Calculations on tetragonal Ba4Zn6TlSiSn8 in I-42m with HSE06 hybrid DFT (remark: doubtful) yield a D(E) averaged from about 0.4 eV below to about 0.4 eV above EF of 0.218 states/eV per atom.